Simulation summary

Task: estimate the PBE+D3(BJ) result for Al substituting for Pb (site 2 of 2) in Pb2SnI6 (space group P3m1) (1 in 8).
Answer: substitution energy 1.23 eV

Q: What does GGA-PBE give for a (100)-oriented slab of IrCo2Ni (~10 Å slab cut parallel to {100} of the tetragonal parent structure, with Al occupying the outermost Co sites)?
A: The net magnetic moment is 0.76 μB per atom.

Task: estimate the GGA-PBEsol result for scandium aluminate (ScAlO3) (space group R3c).
Answer: density 4.084 g/cm³, mean distance to the nearest neighbour 1.913 Å, lattice constant a 5.070 Å, lattice constant c 13.14 Å and mean distance from Al to its 6 nearest neighbours 1.921 Å
In experiments on ScAlO3 (perovskite, Pnma), the density is 4.28 g/cm³.

Task: estimate the GGA-PBE result for Mn2SbBi (space group P-6m2).
Answer: net magnetic moment 1.68 μB per atom

Q: What does WC give for a V_Bi (q = 0) center (site 2 of 2) in PbBi2ZrO6 (space group R3) (relative to the pure elements, supercell of 30 atoms) (remark: doubtful: it includes the strain energy of another functional's geometry)?
A: The formation energy is 3.34 eV.

Task: estimate the PBE+D2 result for a (0001) film of Mn3Sn (about 8 Å thick, with Ni for the outermost Mn).
Answer: net magnetic moment 1.19 μB per atom

Task: estimate the GGA-PBEsol result for the ScZnAlO4 (11-20) surface (space group R3m) (film thickness 4.9 Å).
Answer: ionization potential 5.87 eV

Q: What does HSE06@PBE give for the (11-20) facet of aluminum monoxycarbide (Al2CO) (space group P-6m2) (film thickness 8.6 Å)?
A: The ionization potential is 5.73 eV.

Q: What does SevenNet-0 (machine-learned potential) give for NiFe (space group R-3m)?
A: The formation energy is -0.02 eV per atom.

Q: What does r2SCAN meta-GGA give for a Ca_i (q = 0) center in dicalcium germanide (Ca2Ge) (space group Fm-3m) (48-atom simulation cell) (remark: doubtful: the moment doesn't fit the electron count, so bands are partly filled on this k-mesh)?
A: The net spin moment of the cell is 1.25 μB and the largest spin moment on one atom is 0.024 μB.

Task: estimate the GGA-PBEsol result for Bi substituting for Mg (site 1 of 2) in Mg3ZnO4 (space group Cmmm) (1 in 18).
Answer: lattice constant a 6.073 Å, lattice constant b 8.610 Å, lattice constant c 3.040 Å, mean distance from the doped site to its 6 nearest neighbours 2.310 Å and change in volume per atom 5.214 %

Task: estimate the SevenNet-0+D3(BJ) (machine-learned potential) result for Cu3AgIn4S8 (space group C2).
Answer: shear modulus (Hill average) 14.12 GPa, Young's modulus (Hill average) 39.38 GPa, highest zone-centre vibration of the computed cell 323.6 cm⁻¹, energy of mixing from AgInS2 and CuInS2 in the Ama2 structure -0.408 meV/atom, Poisson's ratio (Hill average) 0.394 and longitudinal speed of sound in a polycrystal 4.078 km/s